Simulation summary

| Crystal | Symmetry | System | Method | Remark | Result |
|---|---|---|---|---|---|
| monoclinic In<sub>3</sub>PAsSb | Pm | sulfur-for-arsenic substitution (site 1 of 2), 1 of 4 replaced | PBEsol | - | calculated gap between filled and empty levels 0.000 eV |
| antiperovskite SnBa<sub>3</sub>O | - | lanthanum-for-barium substitution, doped with 16.7% lanthanum | HSE06 | - | calculated gap between filled and empty levels 0.000 eV |
| chalcopyrite CdGeAs<sub>2</sub> | I-42d | magnesium-for-germanium substitution, doped with 25% magnesium | r²SCAN | - | calculated gap between filled and empty levels 0.000 eV |
| monoclinic ordered In<sub>0.625</sub>Ga<sub>0.125</sub>Al<sub>0.25</sub>As | Pm | neutral indium vacancy (site 3 of 5), 32 atoms per supercell | HSE06 | doubtful: the moment doesn't fit the electron count, so bands are partly filled on this k-mesh | calculated gap between filled and empty levels 0.000 eV; net spin moment of the cell 2.001 μB; largest spin moment on one atom 0.399 μB |